{"compound": "MgSbAsO6", "space_group": "P312", "method": "PBE, averaged at 300 K", "⟨m_h*⟩ [m0]": 4.85}
{"compound": "CdICl", "space_group": "Pna2_1", "method": "r2SCAN", "computed direct band gap [eV]": 3.01}
{"compound": "Ga7As5Se2I2", "space_group": "Imm2", "method": "r²SCAN+rVV10, averaged at 300 K", "⟨m_h*⟩ [m0]": 0.84}
{"compound": "Ba2Sr", "space_group": "Cmcm", "method": "PBEsol", "logarithmically averaged phonon energy ħω_log [meV]": 5.0, "electron–phonon coupling constant times mean square phonon energy [meV²]": 8}
{"compound": "La2ScIn", "space_group": "P4/mmm", "method": "r2SCAN", "E_form [eV per atom]": -0.3}
{"compound": "Ba3Bi4I2", "space_group": "I4/mmm", "method": "r²SCAN, from the optical spectrum", "ω_p,intra [eV]": 4.80}
{"compound": "SrLa2S2F4", "space_group": "I4/mmm", "method": "DD-r²SCANH with spin-orbit coupling", "lowest direct band-to-band transition energy minus band gap in DD-r2SCANH [eV]": 0.00}
{"compound": "B-V2O5", "space_group": "C2/c", "experiment": "V2O5 (Pmmn): electronic permittivity 4", "method": "r2SCAN", "high-frequency relative permittivity": 8.09}
{"compound": "NaAlSi2S6", "space_group": "Cc", "method": "r2SCAN", "incompressibility [GPa]": 22, "shear modulus μ [GPa]": 9, "Young's modulus [GPa]": 24}
{"compound": "FrUTaO6", "space_group": "P4_1", "system": "temperature: 300", "method": "r2SCAN", "κ_L along the highest-κ direction at 300 K (r2SCAN, BTE) [W/(m K)]": 1.60, "κ_L (avg., isotopically pure, 300 K, r2SCAN-BTE) [W/(m K)]": 1.40, "four-phonon contribution to the total scattering rate of heat-carrying phonons at 300 K (BTE, r2SCAN) [%]": 15, "phonon mean free path at which the normalized cumulative κ_L reaches 0.5 (BTE with r2SCAN, T = 300 K) [nm]": 5.3}
{"compound": "CdZnOF2", "space_group": "C2", "method": "rev-vdW-DF2", "decomposition energy (negative if stable) [meV/atom]": 131}
{"compound": "K2Ra", "space_group": "P63/mmc", "method": "r2SCAN", "E_form [eV per atom]": 0.1}